{"formula": "Al₆As₅Sb", "sg": "P3m1", "xc": "PET-OMat-S+D3(BJ) (machine-learned potential)", "bulk modulus [GPa]": 68}